Calculated properties

HfCs₂Se₃ in Cmcm was studied in r2SCAN+rVV10, where its hole mass (along c) equals 0.19 m_e, its hole mass (along b) equals 3.5 m_e and its hole mass (along a) equals 32 m_e.

RuTeSe in Fdd2 was studied in r²SCAN, where its hole mass (along a) equals 0.38 m_e, its hole mass (along c) equals 0.82 m_e and its hole mass (along b) equals 1.0 m_e.

Within r2SCAN+rVV10, PaLa₂Cs₂S₆ in C2/m is found to have a hole mass (along a) of 31 m_e and a hole mass (along b) of 49 m_e.

Within r²SCAN, Mg₃PdO₈B₂ in C2/m is found to have a hole mass (at 37° from the normal to the bc plane) of 1.2 m_e, a hole mass (at 37° from c) of 1.7 m_e and a hole mass (along b) of 3.6 m_e.

Within r²SCAN, RaPtCm2O5 in P4/mbm is found to have a hole mass (in the ab plane) of 6.7 m_e and a hole mass (along c) of 4.5 m_e.

Dy₂NdK₃Se₆ in C2/m was studied in r2SCAN+rVV10, where its hole mass (along a) equals 0.51 m_e, its hole mass (along b) equals 0.51 m_e and its hole mass (normal to the ab plane) equals 2.9 m_e.

Ra₂TeSe in R3̄m was studied in r2SCAN+rVV10, where its hole mass (in the ab plane) equals 0.87 m_e and its hole mass (along c) equals 1.2 m_e.

Na₂K₂TeS in P4mm was studied in r2SCAN+rVV10, where its hole mass (in the ab plane) equals 0.88 m_e.

Within r2SCAN+U, barium nickel fluoride in Cmc2₁ is found to have a hole mass (along c) of 3.7 m_e.

Within r2SCAN+rVV10, C₉H₉NO₃ in P1̄ is found to have a hole mass (at 10° from [011]) of 2.6 m_e, a hole mass (at 10° from the normal to the bc plane) of 6.2 m_e and a hole mass (at 7° from [01−1]) of 22 m_e.

Within r²SCAN, V₂TiBaO₈ in P3̄m1 is found to have a hole mass (in the ab plane) of 1.5 m_e.

Within r2SCAN+U, V₂MgO₂F₆ in C2 is found to have a hole mass (at 5° from a) of 11 m_e and a hole mass (along b) of 11 m_e.